formula  system  method  remark  adsorption energy (negative if bound) [eV]
WF6 on amorphous SiO2 bearing 4.1 nm⁻² F  molecular adsorption, coverage 0.69 nm⁻²  rev-vdW-DF2//r²SCAN+rVV10  not checked against measurements; one small patch, and a learned potential made the glass; the surface is metastable, as it has a lower form  -0.39